DFT results

crystal  space group  system  method  mean NN distance [Å]  shortest Ge–neighbor distance in the first coordination shell [Å]  maximum distance from Ge to its first-shell neighbors [Å]
SnPt4Zr4GeSi2  Pm  +2.4% [001] uniaxial strain, lateral dimensions fixed  HSE06 hybrid DFT  2.655  2.659  2.774